We ran scalar-relativistic PBE0 on a free pair of neutral sodium and niobium atoms (lowest electronic state found, head-on collision, vs. center-of-mass energy) (remark: not checked against measurements) and found that its minimum internuclear distance at a collision energy of 1 eV is 2.143 Å, its minimum internuclear distance at a collision energy of 3 eV is 1.879 Å, its minimum internuclear distance at a collision energy of 10 eV is 1.535 Å, its minimum internuclear distance at a collision energy of 30 eV is 1.260 Å, its minimum internuclear distance at a collision energy of 100 eV is 0.949 Å and its minimum internuclear distance at a collision energy of 300 eV is 0.698 Å.
When a free pair of neutral chlorine and chromium atoms (lowest electronic state found, head-on collision, vs. center-of-mass energy) is calculated with scalar-relativistic Hartree-Fock (remark: not checked against measurements), the minimum internuclear distance at a collision energy of 1 eV is 1.734 Å, the minimum internuclear distance at a collision energy of 3 eV is 1.651 Å, the minimum internuclear distance at a collision energy of 10 eV is 1.474 Å, the minimum internuclear distance at a collision energy of 30 eV is 1.227 Å, the minimum internuclear distance at a collision energy of 100 eV is 0.928 Å and the minimum internuclear distance at a collision energy of 300 eV is 0.703 Å.
When a free pair of neutral carbon and lead atoms (lowest electronic state found, head-on collision, vs. center-of-mass energy) is calculated with scalar-relativistic MP2 (remark: not checked against measurements), the minimum internuclear distance at a collision energy of 300 eV is 0.677 Å, the minimum internuclear distance at a collision energy of 1000 eV is 0.4648 Å and the minimum internuclear distance at a collision energy of 3000 eV is 0.3072 Å.
When a free pair of neutral carbon and ruthenium atoms (lowest electronic state found, head-on collision, vs. center-of-mass energy) is calculated with scalar-relativistic MP2 (remark: not checked against measurements), the minimum internuclear distance at a collision energy of 3 eV is 1.172 Å, the minimum internuclear distance at a collision energy of 10 eV is 1.096 Å, the minimum internuclear distance at a collision energy of 30 eV is 0.972 Å, the minimum internuclear distance at a collision energy of 100 eV is 0.793 Å, the minimum internuclear distance at a collision energy of 300 eV is 0.606 Å and the minimum internuclear distance at a collision energy of 1000 eV is 0.4027 Å.